Co$_{2}$NiCu$_{2}$Al$_{5}$ (P4mm), +1.5% biaxial strain in the (001) plane by PBEsol → net magnetic moment μ 0.07 μ_B/atom
FeBrCl, two-dimensional (2D) nanosheet, on the lattice of CuBrCl by PBEsol → net magnetic moment μ 1.33 μ_B/atom
Cr$_{2}$MnSb$_{3}$ (P-3m1), +0.5% biaxial strain in the (0001) plane by PBEsol → net magnetic moment μ 1.34 μ_B/atom
Ca5Cr5O14 (P-3m1) by r2SCAN → net magnetic moment μ 0.00 μ_B/atom